Calculations on ThOHI (R-3m) with vdW-DF2 yield an elastic constant C13 of 9.93 GPa, an elastic constant C33 of 39.93 GPa, an elastic constant C44 of 6.19 GPa and a Poisson's ratio (Hill average) of 0.270. With HSE06 hybrid DFT, we obtain for InLaMgSr (P4mm) an elastic constant C13 of 27.12 GPa, an elastic constant C33 of 39.52 GPa, an elastic constant C44 of 28.46 GPa, a Poisson's ratio (Hill average) of 0.265, a longitudinal speed of sound in a polycrystal of 3.482 km/s and a transverse speed of sound in a polycrystal of 1.970 km/s. With DFT (PBEsol), we obtain for ordered Ba0.25Sr0.75SnO3 (P4/mmm) an elastic constant C13 of 82.43 GPa, an elastic constant C33 of 302.7 GPa, an elastic constant C44 of 85.27 GPa, a Poisson's ratio (Hill average) of 0.248, a longitudinal speed of sound in a polycrystal of 6.566 km/s and a transverse speed of sound in a polycrystal of 3.802 km/s. With DFT (PBEsol), we obtain for ordered Mg0.8Zn0.2Se (R3m) an elastic constant C13 of 34.28 GPa, an elastic constant C33 of 85.15 GPa, an elastic constant C44 of 13.68 GPa, a Poisson's ratio (Hill average) of 0.352, a longitudinal speed of sound in a polycrystal of 4.468 km/s and a transverse speed of sound in a polycrystal of 2.136 km/s. With HSE12, we obtain for LaPdTe (P-6m2) an elastic constant C13 of 50.37 GPa, an elastic constant C33 of 98.31 GPa, an elastic constant C44 of 47.16 GPa, a Poisson's ratio (Hill average) of 0.292, a longitudinal speed of sound in a polycrystal of 4.122 km/s and a transverse speed of sound in a polycrystal of 2.233 km/s. Calculations on Rh2ZnMg (P4/mmm) with HSE06 hybrid DFT yield an elastic constant C13 of 113.3 GPa, an elastic constant C33 of 223.8 GPa, an elastic constant C44 of 92.69 GPa, a Poisson's ratio (Hill average) of 0.285, a longitudinal speed of sound in a polycrystal of 5.369 km/s and a transverse speed of sound in a polycrystal of 2.942 km/s. Calculations on Be2SeTe (I-42d) with DFT-LDA yield an elastic constant C13 of 49.63 GPa, an elastic constant C33 of 120.8 GPa, an elastic constant C44 of 61.54 GPa, a Poisson's ratio (Hill average) of 0.225, a longitudinal speed of sound in a polycrystal of 5.300 km/s and a transverse speed of sound in a polycrystal of 3.158 km/s. With DFT (PBEsol), we obtain for ordered K2NaAs0.5P0.5 (P-6m2) an elastic constant C13 of 8.75 GPa, an elastic constant C33 of 29.89 GPa, an elastic constant C44 of 10.09 GPa, a Poisson's ratio (Hill average) of 0.239, a longitudinal speed of sound in a polycrystal of 3.972 km/s and a transverse speed of sound in a polycrystal of 2.326 km/s. Calculations on PdSeSr2 (R-3m) with DFT (PBEsol) yield an elastic constant C13 of 31.20 GPa, an elastic constant C33 of 67.98 GPa, an elastic constant C44 of 29.94 GPa, a Poisson's ratio (Hill average) of 0.276, a longitudinal speed of sound in a polycrystal of 3.723 km/s and a transverse speed of sound in a polycrystal of 2.072 km/s. Calculations on Au3Nb (P4/mmm) with HISS yield an elastic constant C13 of 148.8 GPa, an elastic constant C33 of 213.3 GPa, an elastic constant C44 of 71.68 GPa, a Poisson's ratio (Hill average) of 0.369, a longitudinal speed of sound in a polycrystal of 3.786 km/s and a transverse speed of sound in a polycrystal of 1.726 km/s. With DFT (PBEsol), we obtain for LiNbO3-type magnesium metasilicate an elastic constant C13 of 115.2 GPa, an elastic constant C33 of 380.2 GPa, an elastic constant C44 of 139.5 GPa, a Poisson's ratio (Hill average) of 0.236, a longitudinal speed of sound in a polycrystal of 10.39 km/s and a transverse speed of sound in a polycrystal of 6.107 km/s. Experiment gives MgSiO3 (bridgmanite, Pnma) a transverse speed of sound of 6.69 km/s. Experiment gives MgSiO3 (enstatite, Pbca) a Poisson's ratio of 0.22. Experiment gives MgSiO3 (perovskite, Pnma) a longitudinal speed of sound of 11.1 km/s (298 K). With DFT (PBEsol), we obtain for Ca2MgO3 (P-3m1) an elastic constant C13 of 66.64 GPa, an elastic constant C33 of 252.1 GPa, an elastic constant C44 of 85.62 GPa, a Poisson's ratio (Hill average) of 0.234, a longitudinal speed of sound in a polycrystal of 8.182 km/s and a transverse speed of sound in a polycrystal of 4.818 km/s. With rVV10, we obtain for S3Se2TeZr3 (R3) an elastic constant C13 of 10.81 GPa, an elastic constant C33 of 39.13 GPa, an elastic constant C44 of 9.47 GPa and a Poisson's ratio (Hill average) of 0.244. With DFT (PBEsol), we obtain for Cd6S2Se5Zn (R3m) an elastic constant C13 of 39.48 GPa, an elastic constant C33 of 92.30 GPa, an elastic constant C44 of 14.71 GPa, a Poisson's ratio (Hill average) of 0.360, a longitudinal speed of sound in a polycrystal of 3.808 km/s and a transverse speed of sound in a polycrystal of 1.779 km/s. With HSEsol+SOC, we obtain for Fr2ZnF4 (I4/mmm) an elastic constant C13 of 18.55 GPa, an elastic constant C33 of 37.94 GPa, an elastic constant C44 of 9.25 GPa, a Poisson's ratio (Hill average) of 0.297, a longitudinal speed of sound in a polycrystal of 2.634 km/s and a transverse speed of sound in a polycrystal of 1.415 km/s. With DFT (PBEsol), we obtain for NbAl2Mn3 (P4/mmm) an elastic constant C13 of 132.7 GPa, an elastic constant C33 of 245.8 GPa, an elastic constant C44 of 89.72 GPa, a largest spin moment on one atom of 2.082 μB, a Poisson's ratio (Hill average) of 0.298 and a longitudinal speed of sound in a polycrystal of 6.607 km/s. Calculations on Mn3Pb (P63/mmc) with HSE06 hybrid DFT yield an elastic constant C13 of 28.62 GPa, an elastic constant C33 of 97.89 GPa, an elastic constant C44 of 40.65 GPa, a largest spin moment on one atom of 4.367 μB, a Poisson's ratio (Hill average) of 0.256 and a longitudinal speed of sound in a polycrystal of 3.440 km/s. Calculations on InNZr2 (R-3m) with r2SCAN meta-GGA yield an elastic constant C13 of 92.45 GPa, an elastic constant C33 of 236.9 GPa, an elastic constant C44 of 72.35 GPa, a Poisson's ratio (Hill average) of 0.263, a longitudinal speed of sound in a polycrystal of 5.756 km/s and a transverse speed of sound in a polycrystal of 3.265 km/s. With rVV10, we obtain for ordered Hf0.6Zr0.4S0.2Se1.8 (P3m1) an elastic constant C13 of 11.54 GPa, an elastic constant C33 of 43.59 GPa, an elastic constant C44 of 11.10 GPa and a Poisson's ratio (Hill average) of 0.236. With DFT (PBEsol), we obtain for CuInLaPd (R3m) an elastic constant C13 of 51.02 GPa, an elastic constant C33 of 76.68 GPa, an elastic constant C44 of 30.63 GPa, a Drude plasma energy (mean over directions) of 4.866 eV, a Drude plasma energy (in the basal plane) of 5.552 eV and a Drude plasma energy (along c) of 3.065 eV. With DFT-LDA, we obtain for CaMgTe2 (R-3m) an elastic constant C13 of 31.89 GPa, an elastic constant C33 of 81.70 GPa, an elastic constant C44 of 33.87 GPa, a Poisson's ratio (Hill average) of 0.247, a longitudinal speed of sound in a polycrystal of 4.297 km/s and a transverse speed of sound in a polycrystal of 2.489 km/s. With GFN1-xTB (tight binding), we obtain for CdCu2I4 (I-42m) an elastic constant C13 of 13.91 GPa, an elastic constant C33 of 28.97 GPa, an elastic constant C44 of 13.18 GPa, a Poisson's ratio (Hill average) of 0.265, a longitudinal speed of sound in a polycrystal of 2.536 km/s and a transverse speed of sound in a polycrystal of 1.435 km/s. Calculations on Ti2Pd2GeSi (R3m) with DFT (PBEsol) yield an elastic constant C13 of 100.1 GPa, an elastic constant C33 of 263.2 GPa, an elastic constant C44 of 51.32 GPa, a Poisson's ratio (Hill average) of 0.331, a longitudinal speed of sound in a polycrystal of 5.849 km/s and a transverse speed of sound in a polycrystal of 2.937 km/s. Calculations on HfP2Sc (P4/mmm) with DFT (PBEsol) yield an elastic constant C13 of 39.65 GPa, an elastic constant C33 of 313.6 GPa, an elastic constant C44 of 56.38 GPa, a Drude plasma energy (mean over directions) of 5.557 eV, a Drude plasma energy (in the basal plane) of 5.515 eV and a Drude plasma energy (along c) of 5.641 eV. With DFT (PBEsol), we obtain for NbRuCu2 (P4/mmm) an elastic constant C13 of 172.1 GPa, an elastic constant C33 of 255.1 GPa, an elastic constant C44 of 111.4 GPa, a Drude plasma energy (mean over directions) of 4.904 eV, a Drude plasma energy (in the basal plane) of 5.418 eV and a Drude plasma energy (along c) of 3.666 eV. With DFT (PBEsol), we obtain for ordered KCaP0.5As0.5 (P4mm) an elastic constant C13 of 18.28 GPa, an elastic constant C33 of 40.40 GPa, an elastic constant C44 of 6.20 GPa, a Poisson's ratio (Hill average) of 0.299, a longitudinal speed of sound in a polycrystal of 4.125 km/s and a transverse speed of sound in a polycrystal of 2.207 km/s. With DFT (PBEsol), we obtain for CsMg4P3 (P4/mmm) an elastic constant C13 of 11.14 GPa, an elastic constant C33 of 44.48 GPa, an elastic constant C44 of 11.14 GPa, a Poisson's ratio (Hill average) of 0.227, a longitudinal speed of sound in a polycrystal of 4.664 km/s and a transverse speed of sound in a polycrystal of 2.772 km/s. Calculations on CdLa2VO6 (R-3) with DFT (PBEsol) yield an elastic constant C13 of 89.22 GPa, an elastic constant C33 of 197.1 GPa, an elastic constant C44 of 20.44 GPa, a largest spin moment on one atom of 0.786 μB, a Poisson's ratio (Hill average) of 0.405 and a longitudinal speed of sound in a polycrystal of 5.099 km/s. With HSE06+D3(BJ), we obtain for ordered CaGa0.5Al0.5 (R3m) an elastic constant C13 of 16.85 GPa, an elastic constant C33 of 26.31 GPa, an elastic constant C44 of 14.73 GPa and a Poisson's ratio (Hill average) of 0.211. With DFT-LDA, we obtain for ZnAt2 (P42/nmc) an elastic constant C13 of 12.12 GPa, an elastic constant C33 of 20.50 GPa, an elastic constant C44 of 8.71 GPa and a Poisson's ratio (Hill average) of 0.300. Calculations on ordered Sr0.25Ca0.75S (R-3m) with DFT (PBEsol) yield an elastic constant C13 of 38.25 GPa, an elastic constant C33 of 102.0 GPa, an elastic constant C44 of 47.83 GPa, a Poisson's ratio (Hill average) of 0.227, a longitudinal speed of sound in a polycrystal of 6.127 km/s and a transverse speed of sound in a polycrystal of 3.643 km/s. With r2SCAN meta-GGA, we obtain for C5PbSi4 (I-4) an elastic constant C13 of 120.3 GPa, an elastic constant C33 of 355.6 GPa, an elastic constant C44 of 210.0 GPa, a Poisson's ratio (Hill average) of 0.174, a longitudinal speed of sound in a polycrystal of 8.747 km/s and a transverse speed of sound in a polycrystal of 5.493 km/s.